DFT results

[DFT (LDA)] CuAu-ordered copper indium disulfide (remark: doubtful: the gap is so narrow that the bands may be crossed or inverted): calculated bandgap = 0.03 eV; vs measured: CuInS2 (chalcopyrite): band gap 1.5 eV (direct, rounded value)